1. CO adsorbed at the bare (1-102) face of α-Al2O3, 0.82 intact molecules per nm²: r²SCAN+rVV10 min. d(C–Al), adsorbate C to surface Al 2.17 angstrom, largest adsorption-induced change in C-O bond length -0.005 angstrom
2. α-quartz SiO2(0001) with 9.7 F per nm², after replacing 1.4 O per nm² by 2 F each, reaction O(surface) + 2 HF(g) → 2 F(surface) + H2O(g), 1.44 nm² cell: RPBE//r²SCAN+rVV10 (remark: not checked against measurements) avg. reaction energy, zero to current coverage -0.62 eV, average reaction energy from 0.7 per nm² to this coverage -0.67 eV
3. amorphous InGaZnO4 with 6.9 OH/nm², loss peak (mostly the O-H stretch of weakly hydrogen-bonded OH bonded to Ga and In) in the infrared difference spectrum (after less before, reacting groups only, field normal to the surface, 20 cm-1 line width) of the step O-H* + O-Si(SiCl3)Cl2* → (O)2Si(SiCl3)Cl* + HCl (earlier: Si2Cl6 binds at O-H and loses Cl as HCl; SiCl3 = trichlorosilyl), in-plane cell area of 1.2 nm²: r²SCAN+rVV10 (remark: not checked against measurements; one small patch, and a learned potential made the glass; the product may have lower forms) infrared (IR) absorption intensity lost per simulation cell, as for one line of the same height 33 km/mol
4. gaseous GaCl(NH3), name: amminechlorogallium: binary-encounter-Bethe (BEB) theory on G0W0 levels//ωB97X-D3(BJ) (remark: not checked against measurements) total ionisation cross section σ_ion for 70 eV electrons 10.7 Å², total ionisation cross section σ_ion for 100 eV electrons 10.2 Å², total ionisation cross section σ_ion for 200 eV electrons 8.13 Å², total ionisation cross section σ_ion for 500 eV electrons 4.93 Å², total ionisation cross section σ_ion for 1000 eV electrons 3.08 Å²
5. H loss from adsorbed SiH2Cl2 to give SiHCl2* and H* on the Co/Si termination of CoSi(100) in the presence of preadsorbed Si (13.7 atoms nm⁻²), in-plane cell area 1.17 nm²: RPBE//rev-vdW-DF2 (remark: the reactant is unbound in this method, so this means little) activation barrier relative to the adsorbed reactant 0.60 eV
6. gaseous Pt(CO)3(PMe3)⁺, doublet, cation of: tricarbonyl(trimethylphosphine)platinum: ωB97X-D3(BJ) largest C–Pt–P bond angle 151 deg
7. β-Si3N4(0001) with 6.0 NH2 and 6.0 NH per nm², O atom (in a molecule with no bond to the surface; bonded to C; accepting an H bond from N, accepting an H bond from O) of intact adsorbed 2,2,6,6-tetramethyl-3,5-heptanedione (enol), coverage 0.67 per nm²: HSE06 ΔSCF on r²SCAN+rVV10 geometries (remark: its lab check passed, but had no case like this; less sure, as electrons probably drifted into a level that the hole pulls down) O 1s core ionization energy (relative to the vacuum level of the surface with no adsorbate, calibrated using one experimental peak) 536.28 eV
8. extra O atom at an interstitial site near the amorphous La2O3/amorphous SiO2 interface, in amorphous La2O3, 5.3 Å away from interface 1, relaxed coordination 3 × La + 1 × O in charge state +2 and 4 × La in charge state -2: HISS (remark: one site in one model; includes a wider rearrangement of the stack; the defect moves or rebonds away from this site; the same calculation in HSE06 missed its lab check) 0/-2 trap level above the valence band edge of amorphous La2O3 2.06 eV
9. non-crystalline In-Zn oxide of metal composition In:Zn = 1:5, O atom (of a hydroxyl; neighbours Zn at 2.01 Å (which has 4 O), Zn at 2.14 Å (4 O), In at 2.49 Å (6 O); H at 0.976 Å; 0.98 Å from the defect) at interstitial H (charge +1; as a hydroxyl; nearest metals Zn at 2.4 Å, Zn at 2.4 Å, Zn at 2.6 Å, Zn at 2.6 Å and In at 2.7 Å): r2SCAN (remark: such values missed their lab check; a learned potential made the glass) ¹⁷O quadrupole coupling C_Q (eQV_zz/h) -5.47 MHz, asymmetry parameter of the nuclear quadrupole interaction 0.02
10. CdTe (cadmium telluride), Cd vacancy paired with H at an interstitial site, charge state -1: r2SCAN (remark: such values missed their lab check, which had only other elements) initial-state Te 3d BE shift vs. pristine bulk (one atom, 2.4 Å from defect center) 0.38 eV, initial-state Te 3d core-level binding-energy shift relative to the perfect crystal, averaged over 3 atoms 2.9 Å from the defect center -0.71 eV, initial-state Cd 3d core-level binding-energy shift relative to the perfect crystal, averaged over 3 atoms 4.2 Å from the defect center -0.08 eV, initial-state Cd 3d core-level binding-energy shift relative to the perfect crystal, averaged over 5 atoms 4.6 Å from the defect center -0.37 eV, initial-state Cd 3d core-level binding-energy shift relative to the perfect crystal, averaged over 3 atoms 5.1 Å from the defect center -0.40 eV
11. TiN(111) with a mixed O/OH termination (O:OH = 2:1) filling all sites of the next N layer, Cl atom (in Cl5Si2; bonded to Si; one of 5 alike) of the adsorbed product of the step O-H* + Si2Cl6 → O-Si(SiCl3)Cl2* + HCl (SiCl3 = trichlorosilyl), coverage 1.08 × 10¹⁴ cm⁻²: RPBE ΔSCF on r²SCAN+rVV10 geometries (remark: not checked against measurements; an idealized termination; the product may have lower forms; the hole is probably overscreened in this small cell; a charge-transfer final state, so the main line may lie higher) ΔBE(Cl 2p3/2) vs. Cl bonded to Si in Si2Cl6(g) (adsorbate-free surface work function Φ added) -2.49 eV
12. CH2OH* → HCHO* + H* on θ-CuAl2(101) (Al/Cu-terminated): rev-vdW-DF2 (remark: not checked against measurements) reaction energy for separately adsorbed reactants and products -0.52 eV
13. gaseous La(OH)(OiPr)2, name: hydroxodiisopropoxolanthanum: G0W0@ωB97X-D3(BJ)//ωB97X-D3(BJ) (remark: not checked against measurements) ionisation energy of occupied level 7, counted from the highest, degenerate levels grouped 14.3 eV, ionisation energy of occupied level 8, counted from the highest, degenerate levels grouped 14.3 eV, ionisation energy of occupied level 9, counted from the highest, degenerate levels grouped 14.5 eV, ionisation energy of occupied level 10, counted from the highest, degenerate levels grouped 14.8 eV, ionisation energy of occupied level 11, counted from the highest, degenerate levels grouped 15.6 eV, ionisation energy of occupied level 12, counted from the highest, degenerate levels grouped 18.5 eV
14. Ge–Si bond cleavage in GeH3-SiH3 (a cluster model of SiGe) by NH2O⁻ in aqueous solution, adduct-free direct pathway, 1 M etchant, 3 added explicit waters: DLPNO-CCSD(T)/CBS//B3LYP-D4 plus ωB97M-V/SMD solvation (remark: this method missed its lab check; ωB97M-V's barriers for Ge and SiGe are far above those from measured etch rates) Gibbs free energy barrier at 25 °C (largest rise from the reactants or any preceding minimum) 130.5 kJ mol⁻¹, log10 of the Eyring rate constant per bond (s⁻¹) at 25 °C and 1 M etchant -10.1
15. non-crystalline Ga-Zn oxide of metal composition Ga:Zn = 2:1, Ga atom (neighbours O at 1.78, 1.87, 1.94 and 1.95 Å; nearest metal Ga at 2.84 Å; 3.63 Å from the defect) at an O vacancy (charge +2; the missing O was bonded to 3 Ga; nearest metals Ga at 2.3 Å, Ga at 2.4 Å, Ga at 2.7 Å, Zn at 2.9 Å and Ga at 3.1 Å): LAK ΔSCF on r²SCAN geometries (remark: not checked against measurements; a learned potential made the glass; includes a lasting rearrangement of the glass; without the cell's charged background, about 0.2 eV higher per unit of positive charge) Ga 2p BE shift vs. mean Ga BE of the defect-free film 1.11 eV
16. Ni(CO)4(ads) on (Al,Ni)-terminated NiAl(110) with CH3(ads) already present at 5.3 nm⁻², in-plane cell area 0.94 nm²: rev-vdW-DF2 net Bader charge of the adsorbate -1.03 e, work function change upon adsorption, ΔΦ 0.54 eV
17. ZrN(100) + 2.4 I/nm² (adsorbed on the bare surface), surface area of 0.84 nm² per cell: RPBE//r²SCAN+rVV10 work function (WF) 4.36 eV, shift in work function (ΔΦ) caused by the surface modification 2.23 eV
18. non-crystalline In–Ga–Zn oxide with [In]:[Ga]:[Zn] = 3:1:2, O atom (bonded to 3 In; to 3 In and 1 Zn without the defect; 2.70 Å from the defect) at an O vacancy holding two H (charge +2; as one H on metal and a hydroxyl; the missing O was bonded to 4 In; nearest metals In at 2.1 Å, In at 2.3 Å, In at 2.3 Å, In at 2.6 Å and Ga at 3.5 Å): r2SCAN (remark: not checked against measurements; a learned potential made the glass; without the cell's charged background, about 0.2 eV higher per unit of positive charge; with the core hole its sign may differ) O 1s binding energy shift in the initial-state approximation, relative to the O mean in the pristine film -0.48 eV, defect-induced initial-state shift in the O 1s binding energy of the same atom -0.33 eV
19. H3O⁺-mediated Si–Ge bond hydrolysis in SiH(OH)2–GeH3 (SiGe cluster model) in aqueous solution, adduct-free direct pathway, 1 M etchant, 3 added explicit waters: PBE0-D3(BJ)/SMD//B3LYP-D4 (remark: this method missed its lab check; probably too high, as the hydronium must stay beside the bond; ωB97M-V's barriers for Ge and SiGe are far above those from measured etch rates) Gibbs free energy barrier at 25 °C (largest rise from the reactants or any preceding minimum) 121.0 kJ mol⁻¹, log10 of the Eyring rate constant per bond (s⁻¹) at 25 °C and 1 M etchant -8.4
20. non-crystalline In–Ga–Zn oxide with [In]:[Ga]:[Zn] = 1:3:6, O atom (bonded to 1 Ga and 3 Zn; 3.99 Å from the defect) at interstitial H (charge -1; as a hydroxyl; nearest metals Zn at 2.4 Å, Ga at 2.4 Å, Zn at 2.5 Å, Zn at 2.6 Å and Ga at 2.6 Å): r2SCAN (remark: such values missed their lab check; a learned potential made the glass; metals trap two of the electrons, and in HSE06 such forms are almost never as stable as charge +1; includes a lasting rearrangement of the glass) ¹⁷O quadrupole coupling C_Q (eQV_zz/h) 2.44 MHz, asymmetry parameter of the nuclear quadrupole interaction 0.06
21. non-crystalline In–Ga–Zn oxide with [In]:[Ga]:[Zn] = 10:1:1, O atom (bonded to 4 In; 3.33 Å from the defect) at interstitial H (charge +1; as a hydroxyl; nearest metals In at 2.7 Å, In at 2.7 Å, In at 2.9 Å, Zn at 3.1 Å and In at 3.1 Å): LAK on r²SCAN geometries (remark: such values missed their lab check; a learned potential made the glass) ¹⁷O quadrupole coupling C_Q (eQV_zz/h) -1.55 MHz
22. SiMe3Cl adsorbed on bare rutile GeO2(110), coverage 0.93 per nm², intact: ωB97M-V//r²SCAN+rVV10 (remark: not checked against measurements; depends on the slab's thickness; at best metastable, as a reacted form is lower in r2SCAN+rVV10) ΔE_ads (negative means binding) -1.08 eV
23. GaN(0001), with three Cl for every four top Ga atoms, reaction Ga(OCH3)* + Cl* + CH3OH(g) → Ga(OCH3)2* + HCl(g) at a top Ga atom (originally bonded to 3 N and 2 Cl), 1.05 nm² cell: rev-vdW-DF2//r²SCAN+rVV10 (remark: not checked against measurements; a state may be metastable; the polar slab has an unscreened field) ligand uptake energy (negative = exothermic) 0.17 eV
24. OH-covered amorphous HfO2 (6.7 nm⁻²) whose OH was then replaced by F at 5.0 nm⁻², recoil ejection of HfF from the surface, HfF incl. shared ligands, outward surface-normal kick, 5 Hf-O, 1 F-Hf surface bonds, Hf 4.36 Å below the top atom, 1.19 nm² cell, 0 K: r²SCAN molecular dynamics (remark: not checked against measurements; may be off, as the trajectory didn't conserve energy well; it passes close to another atom; a learned potential made the glass; the threshold for a recoil of one of its atoms alone could be quite different) recoil ejection threshold for Hf leaving as HfF2O 26.0 eV
25. LaF3(0001), ligand transfer F* + TiCl4 → Cl* + TiFCl3, which hands Cl to a top La atom (originally bonded to 9 F; already with 1 Cl in place of as many F), 1.33 nm² cell: transition-state theory on HSE06-D3(BJ)//r²SCAN+rVV10 (remark: r2SCAN+rVV10 missed its lab check on barriers; a lower path may exist; other bonds change too; the products lie above the transition state) log10 of the rate constant (s⁻¹) from the adsorbed state at 150 °C 6.9, log10 of the rate constant (s⁻¹) from the adsorbed state at 250 °C 7.9, log10 of the rate constant (s⁻¹) from the adsorbed state at 350 °C 8.6
26. non-crystalline In-Ga oxide of metal composition In:Ga = 1:5, O atom (bonded to 2 Ga; 3.90 Å from the defect) at an O vacancy holding one H (charge +1; as H on metal; the missing O was bonded to 4 Ga; nearest metals Ga at 1.9 Å, Ga at 2.1 Å, Ga at 2.5 Å, Ga at 2.7 Å and Ga at 3.0 Å): LAK on r²SCAN geometries (remark: such values missed their lab check; a learned potential made the glass; the structure isn't a minimum in HSE06; includes a lasting rearrangement of the glass) ¹⁷O quadrupole coupling C_Q (eQV_zz/h) 4.98 MHz
27. amorphous-phase Ga2O3, O atom (neighbours Ga at 1.81 Å (which has 4 O), Ga at 1.83 Å (4 O), Ga at 1.90 Å (3 O); 3.01 Å from the defect) at an O vacancy with one H 2.6 Å away (charge -1; as H on metal; the missing O was bonded to 4 Ga; the metals nearest to the vacant site are Ga at 1.5 Å, Ga at 1.8 Å, Ga at 2.3 Å, Ga at 2.3 Å and Ga at 3.3 Å): r²SCAN ΔSCF (remark: not checked against measurements; a learned potential made the glass; metals trap two of the electrons; without the cell's charged background, about 0.2 eV higher per unit of positive charge) O 1s BE shift vs. mean O BE of the defect-free film -0.10 eV
28. vacuum-separated Hf0.5Zr0.5O2 (011) slab containing 12 cation planes and constructed from the antipolar orthorhombic structure (space group Pbca), indices based on a 10.0 × 5.2 × 5.1 Å unit cell, layered Hf/Zr ordering, bare surfaces: r²SCAN+rVV10 (remark: not checked against measurements; the k-mesh can miss a band edge) ionization energy of the surface with the higher vacuum level 6.64 eV, IP (surface with the lower vacuum level) 6.51 eV, EA (higher-vacuum-level surface) 2.45 eV, electron affinity of the surface with the lower vacuum level 2.33 eV, calculated energy gap (counting any surface states) 4.19 eV
29. Ge cluster model GeH2(GeH3)-GeH3 undergoing Ge-Ge oxidation by HO2⁻ in water, oxidation by a one-step mechanism, 1 mol dm⁻³ etchant, 2 explicit water molecules added: PBE0-D3(BJ)/SMD//B3LYP-D4 (remark: this method missed its lab check) G(reactant complex) − G(separated reactants) at 25 °C 27.0 kJ mol⁻¹, ΔG‡ (separated-reactant reference), 2 Ge-O bonds form while Ge-Ge and O-O break and H transfers, 25 °C 109.8 kJ mol⁻¹, G_rel of the product complex (25 °C, reference: infinitely separated reactants) -305.4 kJ mol⁻¹
30. elementary step H2O* → OH* + H* on EtCp-covered Ir(111) (1.9 EtCp nm⁻²), in-plane cell area 1.61 nm²: r²SCAN+rVV10//rev-vdW-DF2 (remark: the same calculation in rev-vdW-DF2 missed its lab check on clean surfaces' barriers) activation barrier relative to the adsorbed reactant 0.68 eV, reverse Ea relative to isolated adsorbed products 0.48 eV, transition-state level on the energy profile, with the gas-phase reactant as zero 0.11 eV
31. AlN (aluminum nitride), Ca-for-Al substitution paired with a N vacancy, ground-state configuration in each charge state: HSE06 (remark: not checked against measurements) lowest principal elastic dipole moment at charge 0 (positive sign: defect expands the lattice) 7.9 eV, middle principal value of the elastic dipole tensor Pij at q = 0 (positive = expands the crystal) 11.2 eV, highest principal component of the elastic dipole tensor, P_max (charge state 0, positive for expansion of the host) 16.3 eV
32. amorphous Ga-Zn oxide (Ga:Zn = 5:1), O vacancy holding one H (charge 0; as H on metal; the missing O was bonded to 3 Ga; nearest metals Ga at 1.8 Å, Ga at 1.9 Å, Ga at 2.5 Å, Ga at 3.0 Å and Zn at 3.0 Å): LAK on r²SCAN geometries (remark: not checked against measurements; a learned potential made the glass; this form is never the stable one in HSE06) standard deviation σ of the entire In, Ga and H hyperfine pattern in ESR 66.1 mT, standard deviation of the full EPR spectrum due to In, Ga and H hyperfine splittings excluding the largest-contributing nucleus 22.9 mT, PR_spin (fraction of cell, ≈170 atoms) 0.042